Simulation summary

1. trigonal TaWMo<sub>2</sub>N<sub>4</sub> (space group P-3m1): PBEsol DOS within ~0.4 eV of E<sub>F</sub> 0.366 states/eV per atom